Calculated properties

Compound  Space group  Method  Result
Ni5AlP  P4/mmm  r2SCAN  absorptive part of the interband relative permittivity at 0.5 eV 21; absorptive part of the interband relative permittivity at 0.75 eV 41; absorptive part of the interband relative permittivity at 1 eV 70; absorptive part of the interband relative permittivity at 1.25 eV 56; absorptive part of the interband relative permittivity at 1.5 eV 44; absorptive part of the interband relative permittivity at 2 eV 20
Ti₅FeIr₄  P4/mmm  r2SCAN  absorptive part of the interband relative permittivity at 0.5 eV 40; absorptive part of the interband relative permittivity at 0.75 eV 45; absorptive part of the interband relative permittivity at 1 eV 28; absorptive part of the interband relative permittivity at 1.25 eV 23; absorptive part of the interband relative permittivity at 1.5 eV 24; absorptive part of the interband relative permittivity at 2 eV 26
RuRhP  Pnma  r2SCAN  absorptive part of the interband relative permittivity at 0.5 eV 86; absorptive part of the interband relative permittivity at 0.75 eV 65; absorptive part of the interband relative permittivity at 1 eV 41; absorptive part of the interband relative permittivity at 1.25 eV 35; absorptive part of the interband relative permittivity at 1.5 eV 24; absorptive part of the interband relative permittivity at 2 eV 17
SrCu₁₀In  Pmmm  r2SCAN  absorptive part of the interband relative permittivity at 0.5 eV 81; absorptive part of the interband relative permittivity at 0.75 eV 57; absorptive part of the interband relative permittivity at 1 eV 43; absorptive part of the interband relative permittivity at 1.25 eV 28; absorptive part of the interband relative permittivity at 1.5 eV 20; absorptive part of the interband relative permittivity at 2 eV 12
WRh₃Ir₂  Pmmn  r2SCAN  absorptive part of the interband relative permittivity at 0.5 eV 183; absorptive part of the interband relative permittivity at 0.75 eV 109; absorptive part of the interband relative permittivity at 1 eV 72; absorptive part of the interband relative permittivity at 1.25 eV 56; absorptive part of the interband relative permittivity at 1.5 eV 47; absorptive part of the interband relative permittivity at 2 eV 40
LaMg3Ir2  C2/m  r2SCAN  absorptive part of the interband relative permittivity at 0.5 eV 60; absorptive part of the interband relative permittivity at 0.75 eV 55; absorptive part of the interband relative permittivity at 1 eV 41; absorptive part of the interband relative permittivity at 1.25 eV 31; absorptive part of the interband relative permittivity at 1.5 eV 26; absorptive part of the interband relative permittivity at 2 eV 22
La2ZnIn8  P4/mmm  r2SCAN  absorptive part of the interband relative permittivity at 3 eV 9.5; absorptive part of the interband relative permittivity at 5 eV 5.6
BaAuO₂  P6₃/mmc  r2SCAN  absorptive part of the interband relative permittivity at 3 eV 0.22; absorptive part of the interband relative permittivity at 5 eV 4.2
zirconium nickel tin  P6₃mc  r2SCAN  absorptive part of the interband relative permittivity at 0.5 eV 0.73; absorptive part of the interband relative permittivity at 0.75 eV 17; absorptive part of the interband relative permittivity at 1 eV 24; absorptive part of the interband relative permittivity at 1.25 eV 15; absorptive part of the interband relative permittivity at 1.5 eV 13; absorptive part of the interband relative permittivity at 2 eV 23
V₄CoRu₅  P4/mmm  r2SCAN  absorptive part of the interband relative permittivity at 3 eV 34; absorptive part of the interband relative permittivity at 5 eV 11
SrNiGa4  Cmcm  r2SCAN  absorptive part of the interband relative permittivity at 0.5 eV 94; absorptive part of the interband relative permittivity at 0.75 eV 57; absorptive part of the interband relative permittivity at 1 eV 44; absorptive part of the interband relative permittivity at 1.25 eV 40; absorptive part of the interband relative permittivity at 1.5 eV 34; absorptive part of the interband relative permittivity at 2 eV 21
Ni2VGa  Fm-3m  r2SCAN  absorptive part of the interband relative permittivity at 3 eV 22; absorptive part of the interband relative permittivity at 5 eV 7.4
LaCrMnC₂  I4̄m2  r2SCAN  absorptive part of the interband relative permittivity at 0.5 eV 26; absorptive part of the interband relative permittivity at 0.75 eV 41; absorptive part of the interband relative permittivity at 1 eV 35; absorptive part of the interband relative permittivity at 1.25 eV 30; absorptive part of the interband relative permittivity at 1.5 eV 28; absorptive part of the interband relative permittivity at 2 eV 16
SrNi₂BiSb  P2₁/m  r2SCAN  absorptive part of the interband relative permittivity at 0.5 eV 74; absorptive part of the interband relative permittivity at 0.75 eV 41; absorptive part of the interband relative permittivity at 1 eV 28; absorptive part of the interband relative permittivity at 1.25 eV 15; absorptive part of the interband relative permittivity at 1.5 eV 12; absorptive part of the interband relative permittivity at 2 eV 7.8
W₂Rh₃B₅  Imm2  r2SCAN  absorptive part of the interband relative permittivity at 0.5 eV 70; absorptive part of the interband relative permittivity at 0.75 eV 42; absorptive part of the interband relative permittivity at 1 eV 39; absorptive part of the interband relative permittivity at 1.25 eV 38; absorptive part of the interband relative permittivity at 1.5 eV 31; absorptive part of the interband relative permittivity at 2 eV 26
SrAg  Pnma  r2SCAN  absorptive part of the interband relative permittivity at 0.5 eV 50; absorptive part of the interband relative permittivity at 0.75 eV 52; absorptive part of the interband relative permittivity at 1 eV 32; absorptive part of the interband relative permittivity at 1.25 eV 20; absorptive part of the interband relative permittivity at 1.5 eV 13; absorptive part of the interband relative permittivity at 2 eV 8.6